GFN1-xTB (tight binding) gives rock-salt VN in Fm-3m a total energy with respect to the WC structure type of -130.0 meV/atom.
MACE-MPA-0 (machine-learned potential) gives tungsten phosphide in #186 a total energy with respect to the WC structure type of 371.7 meV/atom.